First-principles data

## Ho₃Mg₈ [#166]
r2SCAN+rVV10, for the best-conducting or the mean polarisation results
remark: above a zero of ε1 at 0.74 eV that is too damped to count
lowest plasmon resonance energy (max-conductivity or avg. polarization): 11.42 eV

## Sc5Ga2O2 [Imma]
isotropic Eliashberg theory in r2SCAN results
superconducting critical temperature Tc (isotropic Migdal–Eliashberg, r2SCAN, with any spin–orbit coupling correction): 0.2 K

## BeS₂Zn [#160]
HSE06+D3 results
enthalpy of formation: -1.03 eV/atom

## Nb₃Ti₅ [#123]
r2SCAN results
enthalpy of formation: 0.07 eV/atom